DFT results

Calculations on the dissociation step *Mo(PF₂)₂(PF₃)₃ → *Mo(PF₂)(PF₃)₃ + *PF₂ on the (110) facet of Mo with optB88-vdW//rev-vdW-DF2 (remark: the same calculation in rev-vdW-DF2 missed its lab check; a bond is so stretched that an adsorbate may be little more than its pieces; the path may not begin at the reactant's pose) yield an activation energy from the adsorbed reactant of 0.37 eV. Calculations on cleavage of CO₂* into CO* and O* on Ru(0001) with 9.8 CO per nm² preadsorbed (A = 1.02 nm²) with r2SCAN+rVV10//rev-vdW-DF2 (remark: the same calculation in rev-vdW-DF2 missed its lab check on clean surfaces' barriers; the barrier may be too high, as the path starts above the reactants' lowest state) yield an activation energy from the adsorbed reactant of 0.81 eV and a reverse activation barrier from the separately adsorbed products of 1.41 eV.